Computed values

Mg3ZnTe4 (space group P-43m) by r2SCAN -> density 4.15 g/cm³, energy above competing phases 15 meV/atom, cohesive energy 2.88 eV/atom
Tb2Ni2O7 (space group Fd-3m) by r2SCAN -> bulk modulus 209 GPa
cubic TiFeCoAl (space group F-43m) by r2SCAN -> density 6.59 g/cm³, energy above competing phases -14 meV/atom, cohesive energy 4.88 eV/atom
hexagonal ZnGa6ON6(11-20) surface (space group P6_3) by r2SCAN -> surface energy 1.67 J/m2
orthorhombic Be2GaGeSiN5 (space group C222_1) by r2SCAN -> volume 9.3 Å³/atom
TiIrO4 (space group Cmmm) by r2SCAN -> density 7.94 g/cm³, energy above competing phases 72 meV/atom, cohesive energy 5.93 eV/atom, states at Fermi level 0.38 per eV per atom
K2Na4Sr12O15 (space group P-3m1) by r²SCAN+rVV10 -> volume 16.8 Å³/atom
Zr18V2O41 (space group P-1) by r²SCAN+U -> volume 11.6 Å³/atom
Si39C41 (space group P1) by r2SCAN -> energy above competing phases 40 meV/atom
orthorhombic Pr2PdSn6(1 7 0) surface (space group Cmmm) by r2SCAN -> surface energy 0.89 J/m2
BaGeO3 (space group P212121) by HSE06 -> calculated band gap 5.49 eV
orthorhombic ordered HgSe0.25S0.75 (space group Pmn2_1) by r²SCANh -> formation energy -0.25 eV/atom
Ti11IrO24 (space group C2) by r²SCAN+U -> net magnetic moment 0.00 μB/atom
rhombohedral HfZr2N2 (space group R-3m) by r2SCAN -> shear modulus 111 GPa, Young's modulus 282 GPa
triclinic Ba5PbBi6O17F (space group P1) by HSE06 -> calculated band gap 0.62 eV
monoclinic Pb3HfO8 (space group P2) by r2SCAN -> net magnetic moment 0.00 μB/atom